DFT results

WIrCoCu (F-43m) by PBEsol -> density 15.88 g/cm³, mean distance to the nearest neighbour 2.568 Å, lattice constant a 5.931 Å, mean distance from the Ir site to its 8 nearest neighbours 2.568 Å
InCoGaF6 (C2) by HSE06 -> density 3.986 g/cm³, lattice constant a 5.336 Å, lattice constant b 9.205 Å, β of the conventional cell 90.10 °, mean distance from the Co site to its 4 nearest neighbours 2.050 Å
Ta4MoS10 (R3m) by r2SCAN+rVV10 -> density 6.568 g/cm³, mean distance to the nearest neighbour 2.456 Å, lattice constant a 3.296 Å, lattice constant c 91.93 Å, mean distance from the S site to its 3 nearest neighbours 2.456 Å
Nb2Ru3IrCo2 (Pmm2) by r2SCAN -> density 12.09 g/cm³, mean distance to the nearest neighbour 2.637 Å, lattice constant a 3.798 Å, lattice constant b 3.841 Å, lattice constant c 7.522 Å, mean distance from the Nb site to its 12 nearest neighbours 2.687 Å
Y2Pt4In3 (P-3m1) by r2SCAN -> density 11.71 g/cm³, mean distance to the nearest neighbour 2.768 Å, lattice constant a 4.660 Å, lattice constant c 9.818 Å, mean distance from the Pt site to its first shell of neighbours 2.954 Å
WV3C2N2 (P-6m2) by PBEsol -> density 8.742 g/cm³, mean distance to the nearest neighbour 2.087 Å, lattice constant a 2.810 Å, lattice constant c 10.80 Å, mean distance from the W site to its 6 nearest neighbours 2.112 Å
HgHfN2 (P3m1) by HSE06 -> density 12.11 g/cm³, mean distance to the nearest neighbour 2.157 Å, lattice constant a 3.326 Å, lattice constant c 5.828 Å, mean distance from the Hg site to its 4 nearest neighbours 2.373 Å
IrTl2SbO8 (Cmmm) by r2SCAN -> density 9.030 g/cm³, mean distance to the nearest neighbour 2.005 Å, lattice constant a 6.832 Å, lattice constant b 7.096 Å, lattice constant c 6.454 Å, mean distance from the Sb site to its 6 nearest neighbours 2.015 Å